Compound & Symmetry & System & Theory & Remark & Result \\
\hline
Ta2Ni & I4/mmm & on the lattice of Ta2Pt & HSE06 & - & mean density of states in a window of roughly ±0.2 eV centred on EF 0.769 states/eV per atom; average band velocity magnitude at EF 5.330 10⁵ m/s \\
Mn5Co & P-62m & +4.5% shear strain between [0001] and [11-20] & rSCAN & - & mean density of states in a window of roughly ±0.2 eV centred on EF 1.213 states/eV per atom \\
PbMgSn3Se2Te3 & Amm2, orthorhombic & - & HSE06 & - & theoretical min. direct gap 0.591 eV \\
Zr5Au4Co & P4/mmm, tetragonal & on the lattice of Zr5Rh4Co & r2SCAN & - & mean density of states in a window of roughly ±0.2 eV centred on EF 0.959 states/eV per atom \\
rock-salt MgTe & - & +1% uniaxial strain along [001], other dimensions held & r2SCAN & - & strong-absorption onset (α = 10 μm⁻¹) 2.960 eV; spectral reflectance at 589 nm 26.23 %; n(589 nm) 3.100; imaginary refractive index (589 nm) 0.000; n(193 nm) 1.670; imaginary refractive index (193 nm) 2.760 \\
Zn4Ga2N & I41/amd & - & optB88-vdW & doubtful: it includes the strain energy of another functional's geometry & formation enthalpy 0.11 eV atom⁻¹ \\
Mg2Ag3Cd3 & P-6m2 & - & LDA & - & mean density of states in a window of roughly ±0.2 eV centred on EF 0.306 states/eV per atom \\
Ba4TiRuO8 & Cmmm, orthorhombic & - & HSE06 & - & mean atomic volume 15.3 Å^3/atom \\